{"formula": "CoRuCu10", "sg": "Cm", "xc": "DFT-HSE06", "calculated band gap [eV]": 0.00}
{"formula": "(112̄0)-oriented hexagonal C₂SSeTi₄ surface", "sg": "P6̄m2", "case": "8.0 Å thick", "xc": "r²SCAN+D3(BJ)-ATM", "calculated band gap [eV]": 0.00}
{"formula": "Al6P3As2Sb", "sg": "Cm", "case": "neutral As-on-P antisite (site 2 of 3), 72-atom cell", "xc": "DFT-HSE06", "mean radial displacement of the defect's first coordination shell (positive outward) [Å]": 0.061, "max. displacement of host atoms [Å]": 0.067}
{"formula": "(010)-oriented orthorhombic AsFe₅ surface", "sg": "Cmmm", "case": "5.9 Å thick", "xc": "DFT-PBEsol", "DOS near EF (about ±0.2 eV) [states/eV per atom]": 1.153, "DOS spin polarization near EF [%]": -23.91, "maximum spin magnetic moment on a single atom [μB]": 2.647}
{"formula": "trigonal FeTaTe₂", "sg": "P3m1", "case": "freestanding sheet, 2-layer", "xc": "HSE06+D3(BJ)", "remark": "doubtful: the cells may be in different spin or electronic states, so their differences needn't come from the stated change", "calculated band gap [eV]": 0.00}
{"formula": "BGaNP", "case": "neutral N vacancy (V(N)) in a sheet, 32-site supercell", "xc": "PBEsol+D3", "remark": "doubtful", "conduction band minimum below the vacuum level [eV]": 3.91}
{"formula": "monoclinic Au₂HgSSeSiTe₂", "sg": "Cm", "xc": "optPBE-vdW", "CBM effective mass [m_e]": 0.27}
{"formula": "fluorite-type radium fluoride", "xc": "DFT-PBEsol", "B0 [GPa]": 56}